DFT (r2SCAN) gives Sn at the Σ11 [1-10] symmetric tilt grain boundary with (113) boundary plane in fcc Rh (substitutional at Rh site, 2.78 solute atoms/nm²) a shortest Sn-Rh distance of 2.71 Å, a Bader charge of the Sn solute of 0.85 e and an expansion normal to the boundary, relative to the clean one of 0.10 Å.